DFT results

crystal & space group & case & functional & remark & isotropic ¹¹¹Cd hyperfine coupling a [MHz] & axial ¹¹¹Cd hyperfine coupling b (A∥ = a + 2b) [MHz] \\
\hline
zinc-blende SiGe & F-43m & Cd-on-Si substitution, an ordered alloy, charge -1, spin 1/2, about Cs symmetry, nucleus: Cd with 4 Ge at 2.51 to 2.63 Å, part of the defect, 2.63 Å from the atom with the most spin & DD-PBE0 on HSE06 geometries & sensitive to the k-mesh; the isotropic part lacks core polarization & 68.3 & -50.9 \\
wurtzite GaN & P63mc & Mg-on-Ga substitution complexed with a Cd-on-Ga substitution, charge -1, spin 1/2, about Cs symmetry, nucleus: Cd with 4 N at 2.14 to 2.25 Å, part of the defect, 2.25 Å from the atom with the most spin & HSE06 & the isotropic part lacks core polarization & 388 & -51.9 \\